Simulation summary

Q: What does scalar-relativistic r2SCAN give for an isolated pair of neutral Be and Ti atoms (lowest electronic state found, the interaction energy over the bare nuclei's repulsion) (remark: not checked against measurements; r2SCAN's free Ti atom has a configuration that isn't the lowest in CCSD(T))?
A: The interatomic screening function at 1.2 Å separation is 0.00776, the interatomic screening function at 1.3 Å separation is 0.00591, the interatomic screening function at 1.4 Å separation is 0.00461, the interatomic screening function at 1.5 Å separation is 0.00359, the interatomic screening function at 1.6 Å separation is 0.00233 and the interatomic screening function at 1.8 Å separation is 0.000524.

Task: estimate the scalar-relativistic r2SCAN result for the isolated neutral O–Mg diatomic system (lowest state found, φ defined by V(r) = (Z_1Z_2e²/4πε_0r)φ(r)) (remark: not checked against measurements).
Answer: interatomic screening function at 0.3 Å separation 0.222, interatomic screening function at 0.35 Å separation 0.178, interatomic screening function at 0.4 Å separation 0.143, interatomic screening function at 0.45 Å separation 0.115, interatomic screening function at 0.5 Å separation 0.0936 and interatomic screening function at 0.6 Å separation 0.0632

Task: estimate the scalar-relativistic r2SCAN result for the isolated neutral Cu–Rh diatomic system (lowest state found, φ defined by V(r) = (Z_1Z_2e²/4πε_0r)φ(r)) (remark: not checked against measurements).
Answer: interatomic screening function at 0.3 Å separation 0.132, interatomic screening function at 0.35 Å separation 0.103, interatomic screening function at 0.4 Å separation 0.0818, interatomic screening function at 0.45 Å separation 0.0660, interatomic screening function at 0.5 Å separation 0.0537 and interatomic screening function at 0.6 Å separation 0.0336

Q: What does scalar-relativistic r2SCAN give for the isolated neutral Rb–W diatomic system (lowest state found, φ defined by V(r) = (Z_1Z_2e²/4πε_0r)φ(r)) (remark: not checked against measurements; lacks spin-orbit coupling, which matters here)?
A: The interatomic screening function at 1.8 Å separation is 0.000408, the interatomic screening function at 2 Å separation is 0.000204, the interatomic screening function at 2.2 Å separation is 9.59e-05, the interatomic screening function at 2.4 Å separation is 3.18e-05, the interatomic screening function at 2.6 Å separation is -1.09e-05 and the interatomic screening function at 2.8 Å separation is -4e-05.

Task: estimate the scalar-relativistic r2SCAN result for an isolated pair of neutral Ti and Ir atoms (lowest electronic state found, the interaction energy over the bare nuclei's repulsion) (remark: not checked against measurements).
Answer: interatomic screening function at 0.3 Å separation 0.117, interatomic screening function at 0.35 Å separation 0.0911, interatomic screening function at 0.4 Å separation 0.0712, interatomic screening function at 0.45 Å separation 0.0561, interatomic screening function at 0.5 Å separation 0.0449 and interatomic screening function at 0.6 Å separation 0.0296

Task: estimate the scalar-relativistic r2SCAN result for an isolated pair of neutral Ca and Ba atoms (lowest electronic state found, the interaction energy over the bare nuclei's repulsion) (remark: not checked against measurements).
Answer: interatomic screening function at 1.3 Å separation 0.00510, interatomic screening function at 1.4 Å separation 0.00394, interatomic screening function at 1.5 Å separation 0.00304, interatomic screening function at 1.6 Å separation 0.00235, interatomic screening function at 1.8 Å separation 0.00137 and interatomic screening function at 2 Å separation 0.000772

Task: estimate the scalar-relativistic r2SCAN result for the isolated neutral F–Xe diatomic system (lowest state found, φ defined by V(r) = (Z_1Z_2e²/4πε_0r)φ(r)) (remark: not checked against measurements).
Answer: interatomic screening function at 1.8 Å separation 0.000260, interatomic screening function at 2 Å separation -3.23e-05 and interatomic screening function at 2.2 Å separation -0.000151

Q: What does scalar-relativistic r2SCAN give for an isolated pair of neutral Ge and Hf atoms (lowest electronic state found, the interaction energy over the bare nuclei's repulsion) (remark: not checked against measurements; lacks spin-orbit coupling, which matters here)?
A: The interatomic screening function at 1.6 Å separation is 0.000515, the interatomic screening function at 1.8 Å separation is 0.000142, the interatomic screening function at 2 Å separation is -6.01e-05 and the interatomic screening function at 2.2 Å separation is -0.000157.

Task: estimate the scalar-relativistic r2SCAN result for the isolated neutral Tc–Rh diatomic system (lowest state found, φ defined by V(r) = (Z_1Z_2e²/4πε_0r)φ(r)) (remark: not checked against measurements; r2SCAN's free Tc atom has a configuration that isn't the lowest in CCSD(T)).
Answer: interatomic screening function at 1 Å separation 0.00667, interatomic screening function at 1.1 Å separation 0.00439, interatomic screening function at 1.2 Å separation 0.00284, interatomic screening function at 1.3 Å separation 0.00179, interatomic screening function at 1.4 Å separation 0.00107 and interatomic screening function at 1.5 Å separation 0.000598

Q: What does scalar-relativistic r2SCAN give for the isolated neutral Rh–Os diatomic system (lowest state found, φ defined by V(r) = (Z_1Z_2e²/4πε_0r)φ(r)) (remark: not checked against measurements)?
A: The interatomic screening function at 0.4 Å separation is 0.0627, the interatomic screening function at 0.45 Å separation is 0.0488, the interatomic screening function at 0.5 Å separation is 0.0384, the interatomic screening function at 0.6 Å separation is 0.0249, the interatomic screening function at 0.7 Å separation is 0.0166 and the interatomic screening function at 0.8 Å separation is 0.0110.

Q: What does scalar-relativistic r2SCAN give for the isolated neutral Na–I diatomic system (lowest state found, φ defined by V(r) = (Z_1Z_2e²/4πε_0r)φ(r)) (remark: not checked against measurements)?
A: The interatomic screening function at 1.1 Å separation is 0.00854, the interatomic screening function at 1.2 Å separation is 0.00623, the interatomic screening function at 1.3 Å separation is 0.00463, the interatomic screening function at 1.4 Å separation is 0.00345, the interatomic screening function at 1.5 Å separation is 0.00254 and the interatomic screening function at 1.6 Å separation is 0.00181.

Q: What does scalar-relativistic r2SCAN give for an isolated pair of neutral Ga and Y atoms (lowest electronic state found, the interaction energy over the bare nuclei's repulsion) (remark: not checked against measurements)?
A: The interatomic screening function at 0.7 Å separation is 0.0236, the interatomic screening function at 0.8 Å separation is 0.0159, the interatomic screening function at 0.9 Å separation is 0.0111, the interatomic screening function at 1 Å separation is 0.00799, the interatomic screening function at 1.1 Å separation is 0.00578 and the interatomic screening function at 1.2 Å separation is 0.00417.

Q: What does scalar-relativistic r2SCAN give for the isolated neutral As–Pb diatomic system (lowest state found, φ defined by V(r) = (Z_1Z_2e²/4πε_0r)φ(r)) (remark: not checked against measurements; lacks spin-orbit coupling, which matters here)?
A: The interatomic screening function at 1.1 Å separation is 0.00407, the interatomic screening function at 1.2 Å separation is 0.00283, the interatomic screening function at 1.3 Å separation is 0.00196, the interatomic screening function at 1.4 Å separation is 0.00135, the interatomic screening function at 1.5 Å separation is 0.000917 and the interatomic screening function at 1.6 Å separation is 0.000600.

Q: What does scalar-relativistic r2SCAN give for an isolated pair of neutral Cl and Cs atoms (lowest electronic state found, the interaction energy over the bare nuclei's repulsion) (remark: not checked against measurements)?
A: The interatomic screening function at 1.2 Å separation is 0.00760, the interatomic screening function at 1.3 Å separation is 0.00563, the interatomic screening function at 1.4 Å separation is 0.00414, the interatomic screening function at 1.5 Å separation is 0.00304, the interatomic screening function at 1.6 Å separation is 0.00220 and the interatomic screening function at 1.8 Å separation is 0.00101.

Q: What does scalar-relativistic r2SCAN give for the isolated neutral B–Te diatomic system (lowest state found, φ defined by V(r) = (Z_1Z_2e²/4πε_0r)φ(r)) (remark: not checked against measurements)?
A: The interatomic screening function at 0.15 Å separation is 0.344, the interatomic screening function at 0.2 Å separation is 0.270, the interatomic screening function at 0.25 Å separation is 0.211, the interatomic screening function at 0.3 Å separation is 0.167, the interatomic screening function at 0.35 Å separation is 0.135 and the interatomic screening function at 0.4 Å separation is 0.111.

Q: What does scalar-relativistic r2SCAN give for the isolated neutral He–Nb diatomic system (lowest state found, φ defined by V(r) = (Z_1Z_2e²/4πε_0r)φ(r)) (remark: not checked against measurements)?
A: The interatomic screening function at 1.3 Å separation is 0.00549, the interatomic screening function at 1.4 Å separation is 0.00357, the interatomic screening function at 1.5 Å separation is 0.00225, the interatomic screening function at 1.6 Å separation is 0.00137, the interatomic screening function at 1.8 Å separation is 0.000475 and the interatomic screening function at 2 Å separation is 0.000176.

Task: estimate the scalar-relativistic r2SCAN result for an isolated pair of neutral Sc and Ag atoms (lowest electronic state found, the interaction energy over the bare nuclei's repulsion) (remark: not checked against measurements).
Answer: interatomic screening function at 1.2 Å separation 0.00438, interatomic screening function at 1.3 Å separation 0.00307, interatomic screening function at 1.4 Å separation 0.00213, interatomic screening function at 1.5 Å separation 0.00146, interatomic screening function at 1.6 Å separation 0.000970 and interatomic screening function at 1.8 Å separation 0.000371

Q: What does scalar-relativistic r2SCAN give for the isolated neutral Zn–In diatomic system (lowest state found, φ defined by V(r) = (Z_1Z_2e²/4πε_0r)φ(r)) (remark: not checked against measurements)?
A: The interatomic screening function at 1.3 Å separation is 0.00261, the interatomic screening function at 1.4 Å separation is 0.00183, the interatomic screening function at 1.5 Å separation is 0.00129, the interatomic screening function at 1.6 Å separation is 0.000901, the interatomic screening function at 1.8 Å separation is 0.000422 and the interatomic screening function at 2 Å separation is 0.000174.

Q: What does scalar-relativistic r2SCAN give for the isolated neutral Ar–Cs diatomic system (lowest state found, φ defined by V(r) = (Z_1Z_2e²/4πε_0r)φ(r)) (remark: not checked against measurements)?
A: The interatomic screening function at 0.25 Å separation is 0.178, the interatomic screening function at 0.3 Å separation is 0.140, the interatomic screening function at 0.35 Å separation is 0.110, the interatomic screening function at 0.4 Å separation is 0.0886, the interatomic screening function at 0.45 Å separation is 0.0727 and the interatomic screening function at 0.5 Å separation is 0.0607.

Task: estimate the scalar-relativistic r2SCAN result for the isolated neutral He–Y diatomic system (lowest state found, φ defined by V(r) = (Z_1Z_2e²/4πε_0r)φ(r)) (remark: not checked against measurements).
Answer: interatomic screening function at 0.3 Å separation 0.188, interatomic screening function at 0.35 Å separation 0.159, interatomic screening function at 0.4 Å separation 0.134, interatomic screening function at 0.45 Å separation 0.113, interatomic screening function at 0.5 Å separation 0.0943 and interatomic screening function at 0.6 Å separation 0.0665

Task: estimate the scalar-relativistic r2SCAN result for the isolated neutral C–Cs diatomic system (lowest state found, φ defined by V(r) = (Z_1Z_2e²/4πε_0r)φ(r)) (remark: not checked against measurements).
Answer: interatomic screening function at 0.15 Å separation 0.338, interatomic screening function at 0.2 Å separation 0.261, interatomic screening function at 0.25 Å separation 0.202, interatomic screening function at 0.3 Å separation 0.160, interatomic screening function at 0.35 Å separation 0.130 and interatomic screening function at 0.4 Å separation 0.108

Q: What does scalar-relativistic r2SCAN give for a neutral Fe atom interacting with a second neutral Fe atom in vacuum (lowest state found, φ defined by V(r) = (Z_1Z_2e²/4πε_0r)φ(r)) (remark: not checked against measurements)?
A: The interatomic screening function at 2 Å separation is -0.000328.

Q: What does scalar-relativistic r2SCAN give for the isolated neutral Ca–Rb diatomic system (lowest state found, φ defined by V(r) = (Z_1Z_2e²/4πε_0r)φ(r)) (remark: not checked against measurements)?
A: The interatomic screening function at 1.2 Å separation is 0.00782, the interatomic screening function at 1.3 Å separation is 0.00600, the interatomic screening function at 1.4 Å separation is 0.00465, the interatomic screening function at 1.5 Å separation is 0.00362, the interatomic screening function at 1.6 Å separation is 0.00282 and the interatomic screening function at 1.8 Å separation is 0.00173.

Q: What does scalar-relativistic r2SCAN give for an isolated pair of neutral Rb and Rh atoms (lowest electronic state found, the interaction energy over the bare nuclei's repulsion) (remark: not checked against measurements)?
A: The interatomic screening function at 0.3 Å separation is 0.126, the interatomic screening function at 0.35 Å separation is 0.0993, the interatomic screening function at 0.4 Å separation is 0.0807, the interatomic screening function at 0.45 Å separation is 0.0641, the interatomic screening function at 0.5 Å separation is 0.0510 and the interatomic screening function at 0.6 Å separation is 0.0340.

Q: What does scalar-relativistic r2SCAN give for the isolated neutral Os–Pb diatomic system (lowest state found, φ defined by V(r) = (Z_1Z_2e²/4πε_0r)φ(r)) (remark: not checked against measurements)?
A: The interatomic screening function at 0.45 Å separation is 0.0408, the interatomic screening function at 0.5 Å separation is 0.0315, the interatomic screening function at 0.6 Å separation is 0.0196, the interatomic screening function at 0.7 Å separation is 0.0128, the interatomic screening function at 0.8 Å separation is 0.00856 and the interatomic screening function at 0.9 Å separation is 0.00583.

Task: estimate the scalar-relativistic r2SCAN result for the isolated neutral O–S diatomic system (lowest state found, φ defined by V(r) = (Z_1Z_2e²/4πε_0r)φ(r)) (remark: not checked against measurements).
Answer: interatomic screening function at 0.8 Å separation 0.0286, interatomic screening function at 0.9 Å separation 0.0160, interatomic screening function at 1 Å separation 0.00759, interatomic screening function at 1.1 Å separation 0.00221, interatomic screening function at 1.2 Å separation -0.00114 and interatomic screening function at 1.3 Å separation -0.00313

Task: estimate the scalar-relativistic r2SCAN result for the isolated neutral Al–I diatomic system (lowest state found, φ defined by V(r) = (Z_1Z_2e²/4πε_0r)φ(r)) (remark: not checked against measurements).
Answer: interatomic screening function at 2 Å separation -0.000270 and interatomic screening function at 2.2 Å separation -0.000701

Q: What does scalar-relativistic r2SCAN give for the isolated neutral H–Ni diatomic system (lowest state found, φ defined by V(r) = (Z_1Z_2e²/4πε_0r)φ(r)) (remark: not checked against measurements)?
A: The interatomic screening function at 1.2 Å separation is -0.00675.

Task: estimate the scalar-relativistic r2SCAN result for the isolated neutral Zr–Rh diatomic system (lowest state found, φ defined by V(r) = (Z_1Z_2e²/4πε_0r)φ(r)) (remark: not checked against measurements).
Answer: interatomic screening function at 0.7 Å separation 0.0238, interatomic screening function at 0.8 Å separation 0.0162 and interatomic screening function at 0.9 Å separation 0.0107

Q: What does scalar-relativistic r2SCAN give for the isolated neutral Au–Tl diatomic system (lowest state found, φ defined by V(r) = (Z_1Z_2e²/4πε_0r)φ(r)) (remark: not checked against measurements)?
A: The interatomic screening function at 0.45 Å separation is 0.0405, the interatomic screening function at 0.5 Å separation is 0.0314, the interatomic screening function at 0.6 Å separation is 0.0198, the interatomic screening function at 0.7 Å separation is 0.0131, the interatomic screening function at 0.8 Å separation is 0.00882 and the interatomic screening function at 0.9 Å separation is 0.00606.

Q: What does scalar-relativistic r2SCAN give for the isolated neutral Tc–Cd diatomic system (lowest state found, φ defined by V(r) = (Z_1Z_2e²/4πε_0r)φ(r)) (remark: not checked against measurements; r2SCAN's free Tc atom has a configuration that isn't the lowest in CCSD(T))?
A: The interatomic screening function at 1.1 Å separation is 0.00525, the interatomic screening function at 1.2 Å separation is 0.00380, the interatomic screening function at 1.3 Å separation is 0.00276, the interatomic screening function at 1.4 Å separation is 0.00201, the interatomic screening function at 1.5 Å separation is 0.00147 and the interatomic screening function at 1.6 Å separation is 0.00105.

Q: What does scalar-relativistic r2SCAN give for the isolated neutral Ca–Ir diatomic system (lowest state found, φ defined by V(r) = (Z_1Z_2e²/4πε_0r)φ(r)) (remark: not checked against measurements)?
A: The interatomic screening function at 0.7 Å separation is 0.0207, the interatomic screening function at 0.8 Å separation is 0.0138 and the interatomic screening function at 0.9 Å separation is 0.00922.